Mg14CuAl (P-6m2) / r2SCAN / shear modulus: 25.3 GPa / E: 63.7 GPa / Poisson's ratio: 0.26 / ρ: 2.13 g/cm³ / bulk modulus: 44.3 GPa / universal elastic anisotropy index: 0.08
NaNbO(SeO3)2 (Cmc21) / r2SCAN+rVV10 / shear modulus: 33.8 GPa / E: 79.4 GPa / Poisson's ratio: 0.17 / ρ: 4.25 g/cm³ / bulk modulus: 37.1 GPa / universal elastic anisotropy index: 1.5
Zr2CuSi (P21/m) / r2SCAN / shear modulus: 71.8 GPa / E: 184 GPa / Poisson's ratio: 0.28 / ρ: 6.36 g/cm³ / bulk modulus: 138 GPa / universal elastic anisotropy index: 0.96
Sr2La2CuTi3O12 (P4/mmm) / r2SCAN / shear modulus: 68.7 GPa / E: 176 GPa / Poisson's ratio: 0.28 / ρ: 5.60 g/cm³ / bulk modulus: 128 GPa / universal elastic anisotropy index: 0.89
Ti8InBi2 (C2/m) / r2SCAN / shear modulus: 47.3 GPa / E: 122 GPa / Poisson's ratio: 0.29 / ρ: 7.26 g/cm³ / bulk modulus: 98.1 GPa / universal elastic anisotropy index: 1.6
Cr2 Fe1 Ir1 O8 (Cmmm) / r2SCAN+U / shear modulus: 96.1 GPa / E: 252 GPa / Poisson's ratio: 0.31 / ρ: 6.62 g/cm³ / bulk modulus: 218 GPa / universal elastic anisotropy index: 2.3
N2 P1 Si1 Ti4 (P-6m2) / r2SCAN / shear modulus: 119 GPa / E: 297 GPa / Poisson's ratio: 0.25 / ρ: 4.72 g/cm³ / bulk modulus: 192 GPa / universal elastic anisotropy index: 0.49
Ba2 Pd1 Sn3 (Fmmm) / r2SCAN / shear modulus: 22.5 GPa / E: 57.5 GPa / Poisson's ratio: 0.28 / ρ: 6.15 g/cm³ / bulk modulus: 40.0 GPa / universal elastic anisotropy index: 0.39